Simulation summary

* CoPtNi2Si4 [Pm], +2% uniaxial strain along [100]: DFT (r2SCAN) mean density of states in a window of roughly ±0.2 eV centred on EF 0.252 states/eV per atom, axial stress under uniaxial loading (tensile positive) 3.177 GPa
* CoGaB₂O₆ [R-3], ferromagnetic configuration: DFT (PBEsol) enthalpy of formation -1.88 eV atom⁻¹
* ordered Ga₀.₂In₀.₈As₀.₂Sb₀.₈ [R3m], +1% [0001] uniaxial strain: PET-OMAD-S (machine-learned potential) atomic volume 32.4 Å^3/atom
* Fe4As5O13 [P-1]: DFT (PBEsol) (remark: not the ground state; doubtful: the cell isn't fully relaxed) net spin moment 0.86 μ_B/atom
* Cs₂TlAlCl₆ [Fm-3m], with the lattice vectors of Cs₂TlRhCl₆: DFT (r2SCAN) calculated band gap 4.25 eV
* ReTe2 [P-6m2]: r²SCAN+rVV10 (remark: doubtful: two programs disagree under rev-vdW-DF2) enthalpy of formation 0.18 eV atom⁻¹
* LaLuGeN₂O₂ [P3m1]: MACE-MPA-0 (machine-learned potential) (remark: doubtful: the cell is unstable against strain in DFT) shear modulus (VRH average) 18.24 GPa, Young's modulus (Voigt–Reuss–Hill average) 51.86 GPa, C11 144.7 GPa, C12 86.29 GPa, C13 73.99 GPa, C33 260.1 GPa
* Mg₄Pt₂PdIn [R-3m]: SOGGA11 atomic volume 17.5 Å^3/atom
* A15 Zr₃Au, -1.5% (111) biaxial strain: PET-OMat-S (machine-learned potential) E_strained − E_unstrained 4.930 meV atom⁻¹, average in-plane normal stress (+ tensile, − compressive) -2.532 GPa
* SrCuMnGe₂ [I-4m2], +1% [001] uniaxial strain: HSEsol calculated band gap 0.00 eV
* 4H-ZnS [P63mc], +5.4% shear strain between [0001] and [1-100]: Stillinger-Weber (force field) E_strained − E_unstrained 4.044 meV atom⁻¹, shear stress 1.303 GPa
* ZrNbCN [Pmma], +0.5% (001) biaxial strain: DFT (PBEsol) mean density of states in a window of roughly ±0.2 eV centred on EF 0.244 states/eV per atom, E_strained − E_unstrained 1.068 meV atom⁻¹, average in-plane normal stress (+ tensile, − compressive) 3.139 GPa
* Ti2ZrC [P63/mmc]: PET-OMat-S (machine-learned potential) lowest optical-branch frequency at the BZ center (negative for an imaginary mode) 24.79 1/cm
* Ag₃Cu₃Al [R3m]: EAM (force field) K0 113 GPa
* ordered Si₀.₁₂₅Ge₀.₈₇₅ [P-4m2], at 1.5 GPa: PET-OMat-S (machine-learned potential) atomic volume 22.9 Å^3/atom
* Ti₂AlC MAX phase [P6₃/mmc], +4.5% (10-10) biaxial strain: vdW-DF-C09 mean density of states in a window of roughly ±0.2 eV centred on EF 0.374 states/eV per atom
* MgAl₂Se₂S₂ [C2]: WC calculated band gap 2.39 eV
* MgSn₂Sb₂ [R-3m], with the lattice vectors of MgSn₂As₂: PET-MAD-S 1.6 (machine-learned potential) C44 59.50 GPa, Poisson's ratio νH in the Hill approximation 0.326, longitudinal acoustic velocity (polycrystalline average) 4.461 km/s, transverse acoustic velocity vT in polycrystalline form 2.267 km/s, Debye temperature derived from elastic moduli 261.5 K
* CaPtO₃ [Cmcm], applied [100]–[010] shear of +1.5%: DFT (LDA) calculated lowest direct bandgap 1.165 eV
* LiRu₂P [Cmcm]: MACE-MPA-0 (machine-learned potential) (remark: doubtful: it relaxed to a cell whose proportions differ from the given one's by over 8%) lowest optical-branch frequency at the BZ center (negative for an imaginary mode) 104.0 1/cm
* Ag₂ReCl₆ [Fm-3m]: SCAN enthalpy of formation -0.57 eV atom⁻¹
* Li₂Ge₂Te₃ [C2/m]: rVV10 calculated band gap 0.65 eV
* MnSnS₃ [P2₁/m], opposite spins on successive (010) layers: hybrid DFT (HSE06) net spin moment 0.00 μ_B/atom
* Pt₃Nb₂S₈ [P-3m1]: r²SCAN+D3(BJ) theoretical density 5.316 g/cm³, mean nearest-neighbour distance 2.286 Å, length of lattice vector a 7.224 Å, lattice parameter c 7.102 Å, mean Pt-site bond distance (CN = 4) 2.371 Å